{"compound": "cyclo[C(CH)CCHCHCH]* → cyclo[C(CH)CCCHCH]* + H* on Si-terminated IrSi(011) (b < a < c)", "method": "rev-vdW-DF2", "remark": "this method missed its lab check", "transition-state energy relative to the adsorbed reactant [eV]": 1.22}